First-principles data

| formula | space group | system | theory | remark | result |
|---|---|---|---|---|---|
| CoPtZn2 | Fm-3m | - | PET-OMat-S (machine-learned potential) | without LO-TO splitting | ω_max(Γ) 214 cm-1 |
| Zr2AuAg(1 1 0) surface | P4mm | film thickness 9.8 Å | DFT-PBEsol | - | workfunction 4.20 eV |